Computed values

α-quartz GeO2, Si_{Ge}-Y_{Ge}, charge state 0, total spin 1/2, approximate point group C1 by HSE06 (remark: a lower, rearranged state exists) → total spin-up minus spin-down population of the Ge atoms -0.01 electrons, total spin-up minus spin-down population of the O atoms 1.02 electrons, total spin-up minus spin-down population of the Si atoms 0.00 electrons, total spin-up minus spin-down population of the Y atoms -0.01 electrons
zinc-blende Si0.5Ge0.5, Zn_{Si}, spin-1/2 center in the ordered alloy, -1 charge state, symmetry close to Cs by PBEsol on HSE06 geometries (remark: probably depends on the cell's size) → total spin-up minus spin-down population of the Ge atoms 0.54 electrons, total spin-up minus spin-down population of the Si atoms 0.40 electrons, total spin-up minus spin-down population of the Zn atoms 0.06 electrons
monoclinic ZrO2 [P21/c], Ge on Zr's site next to Si on Zr's site, charge +1, spin 1/2, about C1 symmetry by PBEsol on HSE06 geometries → total spin-up minus spin-down population of the Ge atoms 0.00 electrons, total spin-up minus spin-down population of the O atoms 1.01 electrons, total spin-up minus spin-down population of the Si atoms 0.00 electrons, total spin-up minus spin-down population of the Zr atoms -0.01 electrons
cubic Y2O3 [Ia-3], Ge on Y's site next to Ge on Y's site, charge +1, spin 1/2, on the Y site with 6 O at a mean 2.28 Å and the Y site with 6 O at a mean 2.28 Å, about C1 symmetry by HSE06 (remark: this charge is never the stable one) → total spin-up minus spin-down population of the Ge atoms 0.50 electrons, total spin-up minus spin-down population of the O atoms 0.47 electrons, total spin-up minus spin-down population of the Y atoms 0.03 electrons